Crystal; Space group; System; Functional; Remark; Result
amorphous 2:1:3 indium-gallium-zinc oxide; -; "O atom (bonded to 1 Ga and 2 Zn; 3.19 Å from the defect) at an O vacancy (charge 0; the missing O was bonded to 2 In and 2 Zn; nearest metals In at 1.6 Å, Zn at 1.8 Å, In at 2.3 Å, Zn at 2.5 Å and Zn at 3.4 Å)"; LAK on r2SCAN geometries; "such values missed their lab check; a learned potential made the glass"; C_Q(¹⁷O) 5.32 MHz
interstitial N2 in amorphous In-Zn-O (In:Zn = 1:5); -; averaged over void-adjacent sites; r2SCAN meta-GGA; "a learned potential made the glass; not checked against measurements; a lower hop is often missed; one hop doesn't show how mobile it is"; E_mig of the lowest-barrier single jump of N2 at q = 0 1.51 eV
cubic ordered In0.25Al0.75As; P-43m; Fe incorporated on the In sublattice (Fe_In), ordered alloy; HSE06 hybrid DFT; -; "nearest-neighbour Fe–As distance, charge state 0 2.46 Å; Fe displacement from the ideal lattice site, charge state 0 0.01 Å; nearest-neighbour Fe–As distance, charge state -1 2.48 Å; Fe displacement from the ideal lattice site, charge state -1 0.00 Å"
alpha-quartz SiO2; P3221; Mg on Si's site next to interstitial Li, in its lowest form at each charge; HSEsol; "the spin is unsure; the supercell may bias an open shell's anisotropy; not checked against measurements"; "strain derivative of the defect formation energy, dE_f/dε, for biaxial tension in the (001) plane, q = +1, EF at the VBM -82 meV/%; rate of change of the formation energy with uniaxial-stress tensile strain along [100], q = +1, Fermi energy at the valence band edge, lowest value over orientations -58 meV/%; upper limit over orientations of the formation energy vs. tensile strain slope, uniaxial stress along [100], charge +1, Fermi energy at the valence band edge 6 meV/%"
undercoordinated Si atom with three C neighbours near the interface of 4H-SiC/SiO2 on the polar faces of the 4H-SiC; -; 0.8 Å into the 4H-SiC from interface 1, the Si face, (0001), of 4H-SiC against SiO2, total charge 0, reaction: Si• + HCl → Si-Cl + H; LC-ωPBE; "one path at one site in one model; an end point may not be fully relaxed; not checked against measurements"; total-energy change from separated reactants to separated products 1.55 eV
Si0.5Ge0.5(100)(2×1) surface with one hydrogen atom bonded to each end of every dimer; -; "In atom (in Cl3In; bonded to 3 Cl, and to Ge of the surface) of reacted InCl3 (inserted into a surface Ge-Si bond), surface coverage 0.82 nm⁻²"; HSE06 ΔSCF on r2SCAN+rVV10 geometries; "not checked against measurements; one random arrangement of the alloy; other products may be lower"; In 3d5/2 chemical shift referenced to the indium atom bonded to 3 Cl in the free InCl3 molecule -3.72 eV
Rh(CH2CHCH2)3 adsorbed on Rh(111) precovered with 3.8 NH per nm²; -; 1.57 nm² cell; rev-vdW-DF2; "this method missed its lab check on clean surfaces; it may split as it lands"; adsorption energy relative to that on the clean surface (positive = destabilized) 0.75 eV
tungsten; Im-3m; ordered substitutional alloy with P occupying 1/16 of the W sites, W15P cell in Pm-3m, no net charge, uniaxial-stress tension in [100], other stress components zero; r2SCAN meta-GGA; -; "ΔV/V0 at 13.9% tensile strain 4.0 %; ΔV/V0 at 15% tensile strain 4.1 %; ΔV/V0 at 16.2% tensile strain 4.1 %; ΔV/V0 at 17.5% tensile strain 4.1 %"